Compound  Symmetry  Case  Theory  Remark  Result  measured
ordered CeSi$_{0.5}$Ge$_{0.5}$  #31  (100) surface, slab thickness = 3.9 Å  DFT-LDA  -  average nearest-neighbor distance ⟨d$_{NN}$⟩ 2.682 Å; slab thickness d between the centres of the outermost atoms 1.986 Å; minimum interatomic distance 2.419 Å  -
GaPb3  P63/mmc  neutral Ga vacancy, 24-atom cell  DFT (PBE)  -  average outward breathing displacement of the defect's nearest neighbours 0.013 Å; greatest distance moved by any host atom 0.066 Å  -
TiAsCl  -  sheet  RPBE  doubtful  E$_{vac}$ − E$_{VBM}$ 4.9 eV  -
InAl4GaN6  Pm  -  PET-MAD-S 1.6 (machine-learned potential)  -  mean atomic volume 11 Å^3/atom  -
Ta2WMoN4  P-6m2  Nb substituting for W, 1 in 4  SevenNet-l3i5 (machine-learned potential)  -  substitution energy -2.1 eV  -
alpha-MnSO$_{4}$  -  -  DFT (r2SCAN)  -  formation energy per atom -1.8 eV per atom  formation enthalpy -251.2 kcal/mol (291 K)
Ga$_{3}$PSb$_{2}$  #44  (100) surface, slab thickness = 4.2 Å  DFT (r2SCAN)  -  E$_{vac}$ − E$_{VBM}$ 5.2 eV  -
zinc-blende Si$_{0.5}$Ge$_{0.5}$  -  -  DFT (PBE)  -  lattice constant a 5.600 Å; crystallographic density D$_{x}$ 3.810 g cm⁻³; average nearest-neighbor distance ⟨d$_{NN}$⟩ 2.425 Å; average nearest-neighbor distance around Si (CN = 4) 2.425 Å  -
HfBa$_{2}$Si$_{2}$O$_{8}$  #100  -  SevenNet-0 (machine-learned potential)  -  mean atomic volume 16 Å^3/atom  -
beta-Y$_{2}$Si$_{2}$O$_{7}$  #12  (110) surface, slab thickness = 16.1 Å  HSE06@PBE  -  E$_{vac}$ − E$_{VBM}$ 7.7 eV  -
ZrO2  P42/nmc  Nb substituting for Zr, 1 in 8  AM05  -  total magnetic moment per cell 0.999 μ_B; maximum local spin moment 0.778 μ_B  -
SnCSi  #156  Al at the Sn position (4-fold site), site fraction 1/8  DFT (PBEsol)  -  lattice constant a 3.586 Å; unit cell dimension c 9.020 Å; mean distance between the dopant and its 4 nearest neighbours 2.078 Å; atomic volume change ΔΩ/Ω$_{0}$ -2.544 %  -